Simulation summary

r2SCAN+D3(BJ) run on Mg2S3SeZn2 in C2, No. 5 finished: computed smallest direct gap = 3.123 eV